According to r²SCAN with HSE06's shift, amorphous Zr19.7Si13.7O66.7 (remark: a learned potential made the glass) has a theoretical band gap energy by the Tauc method of 5.47 eV and an optical constant n at 633 nm of 1.884.

According to r²SCAN+rVV10, amorphous GaGeSe (atomic ratio Ga:Ge:Se = 22:15:63) (remark: a learned potential made the glass) has a ρ of 4.524 g/cm3, an elastic modulus of 27.3 GPa, an average CN of 2.95, a mean nearest-neighbour bond distance of 2.411 Å and a formation energy per atom of -0.406 eV atom⁻¹.

At the r²SCAN+D3 level, amorphous SbTeS (atomic ratio Sb:Te:S = 20:52:28) (remark: a learned potential made the glass) shows a formation energy per atom of -0.0190 eV atom⁻¹.

According to r²SCAN+rVV10, amorphous Sb40As20Te40 (remark: a learned potential made the glass) has a ρ of 5.831 g/cm3, an elastic modulus of 24.7 GPa, an average CN of 2.76, a mean nearest-neighbour bond distance of 2.810 Å and a formation energy per atom of 0.0546 eV atom⁻¹.

According to r²SCAN+rVV10, amorphous In25.3Ga8.7Mg7.5O58.5 (remark: a learned potential made the glass) has a ρ of 5.981 g/cm3, an elastic modulus of 106 GPa, an avg. CN of cations of 5.18, a mean nearest-neighbour bond distance of 2.086 Å and a formation energy per atom of -1.98 eV atom⁻¹.

At the a learned potential level, amorphous Sb25Ge14Se48.2Te12.8 shows a ρ of 4.926 g/cm3, a number density of atoms of 31.22 atoms/nm³ and a mean coordination number (MCN) of 2.684.

According to r²SCAN+rVV10, amorphous Si–Al–O–N (23.6 at.% Si, 14.4 at.% Al, 48.3 at.% O and 13.6 at.% N) (remark: a learned potential made the glass) has a ρ of 2.735 g/cm3, an elastic modulus of 131 GPa, an avg. CN of cations of 4.12, a mean nearest-neighbour bond distance of 1.720 Å and a formation energy per atom of -2.55 eV atom⁻¹.

According to r²SCAN with HSE06's shift, amorphous Si32.1Li2.4O65.5 (remark: a learned potential made the glass) has a theoretical band gap energy by the Tauc method of 7.74 eV and an optical constant n at 633 nm of 1.470.

According to r2SCAN meta-GGA, amorphous Sn20.5Ga12.6In2.9O64.1 (remark: a learned potential made the glass) has a static k value of 13.9.

According to r²SCAN+rVV10, amorphous GeS (atomic ratio Ge:S = 18:82) (remark: a learned potential made the glass) has a ρ of 2.361 g/cm3, an elastic modulus of 10.9 GPa, an average CN of 2.36, a mean nearest-neighbour bond distance of 2.171 Å and a formation energy per atom of -0.111 eV atom⁻¹.

According to r²SCAN+rVV10, a-Si0.88La0.12O1.94 (remark: a learned potential made the glass) has a ρ of 2.807 g/cm3, an elastic modulus of 66.2 GPa, an avg. CN of cations of 4.22, a mean nearest-neighbour bond distance of 1.760 Å and a formation energy per atom of -3.06 eV atom⁻¹.

According to r2SCAN meta-GGA, amorphous Hf–Si–Lu–O–N (25.3 at.% Hf, 6.3 at.% Si, 3.5 at.% Lu, 57.8 at.% O and 7.1 at.% N) (remark: a learned potential made the glass) has a static k value of 16.6.

According to r²SCAN+D3, amorphous GeS (atomic ratio Ge:S = 33.5:66.5) (remark: a learned potential made the glass) has a formation energy per atom of -0.271 eV atom⁻¹.

According to r²SCAN with HSE06's shift, amorphous In28.7Zn14.1O57.2 (remark: a learned potential made the glass) has an optical constant n at 633 nm of 2.158.

At the r²SCAN+rVV10 level, amorphous In25.5Ge8.6Zn5.1O60.7 (remark: a learned potential made the glass) shows a ρ of 6.205 g/cm3, an elastic modulus of 103 GPa, an avg. CN of cations of 5.24, a mean nearest-neighbour bond distance of 2.073 Å and a formation energy per atom of -1.76 eV atom⁻¹.

At the r2SCAN meta-GGA level, amorphous FeBP (atomic ratio Fe:B:P = 63:21:16) (remark: a learned potential made the glass) shows a ρ of 6.728 g/cm3, an average CN of 11.4, a mean nearest-neighbour bond distance of 2.425 Å and a formation energy per atom of -0.0867 eV atom⁻¹.

According to HSE06 hybrid DFT, amorphous Al67Si33 oxide (remark: a learned potential made the glass) has a theoretical Eg (with band tails) of 5.64 eV.

According to r2SCAN meta-GGA, amorphous Ge2Se3 (remark: a learned potential made the glass) has a static k value of 13.0.

According to r²SCAN+rVV10, amorphous In27.9Sn6.2Al4.7O61.2 (remark: a learned potential made the glass) has a ρ of 6.557 g/cm3, an elastic modulus of 116 GPa, an avg. CN of cations of 5.62, a mean nearest-neighbour bond distance of 2.114 Å and a formation energy per atom of -1.95 eV atom⁻¹.

According to r2SCAN meta-GGA, amorphous Si53Zr24Al23 oxide (remark: a learned potential made the glass) has a static k value of 7.41.

According to r²SCAN+rVV10, amorphous Al–B–O–N (29.6 at.% Al, 14.6 at.% B, 34.6 at.% O and 21.2 at.% N) (remark: a learned potential made the glass) has a ρ of 2.854 g/cm3, an elastic modulus of 168 GPa, an avg. CN of cations of 3.96, a mean nearest-neighbour bond distance of 1.743 Å and a formation energy per atom of -2.26 eV atom⁻¹.

At the r²SCAN with HSE06's shift level, amorphous Si94B6 oxide (remark: a learned potential made the glass) shows a theoretical band gap energy by the Tauc method of 8.22 eV and an optical constant n at 633 nm of 1.462.

According to r²SCAN+rVV10, amorphous GeAsSbSe (atomic ratio Ge:As:Sb:Se = 27:15:26:32) (remark: a learned potential made the glass) has a ρ of 5.233 g/cm3, an elastic modulus of 32.6 GPa, an average CN of 3.00, a mean nearest-neighbour bond distance of 2.577 Å and a formation energy per atom of -0.0271 eV atom⁻¹.

At the r²SCAN with HSE06's shift level, amorphous GeAsTeS (atomic ratio Ge:As:Te:S = 17:30:44:9) (remark: a learned potential made the glass; this method failed a lab check: Tauc gap, between like materials) shows a theoretical band gap energy by the Tauc method of 0.769 eV.

According to r²SCAN with HSE06's shift, amorphous Y–Mg–Hf–La–O–N (16.4 at.% Y, 13.7 at.% Mg, 11.5 at.% Hf, 2.7 at.% La, 36.8 at.% O and 19 at.% N) (remark: a learned potential made the glass) has a theoretical band gap energy by the Tauc method of 3.53 eV and an optical constant n at 633 nm of 2.187.

According to r²SCAN with HSE06's shift, amorphous Mg29Zn29Ga23Hf19 oxide (remark: a learned potential made the glass) has an optical constant n at 633 nm of 1.903.

At the HSE06 hybrid DFT level, amorphous Si20Ge18Te34.1Se27.9 (remark: a learned potential made the glass) shows a theoretical bandgap energy with band tails omitted of 1.77 eV.

At the r2SCAN meta-GGA level, amorphous Al37B33Si22La8 oxide (remark: a learned potential made the glass) shows a static k value of 6.52.

At the r2SCAN meta-GGA level, amorphous tin gallium hafnium oxide (Ga/(Sn+Ga+Hf) = 0.18, Hf/(Sn+Ga+Hf) = 0.12) (remark: a learned potential made the glass) shows a static k value of 15.3.

According to r2SCAN meta-GGA, amorphous Si95Mg5 oxynitride with 51% N (remark: a learned potential made the glass) has a static k value of 6.65.

At the r2SCAN meta-GGA level, amorphous Hf–Y–O–N (25.7 at.% Hf, 12.6 at.% Y, 44.4 at.% O and 17.3 at.% N) (remark: a learned potential made the glass) shows a static k value of 20.8.

According to r²SCAN+rVV10, amorphous Hf27.1Al5.3Mg2.8O64.9 (remark: a learned potential made the glass) has a ρ of 8.468 g/cm3, an elastic modulus of 149 GPa, an avg. CN of cations of 6.06, a mean nearest-neighbour bond distance of 2.069 Å and a formation energy per atom of -3.61 eV atom⁻¹.